Calculated properties

1. wurtzite AlN: HSE06 calculated energy band gap 5.41 eV; vs expt.: band gap 6.2 eV (wurtzite, 300 K, direct)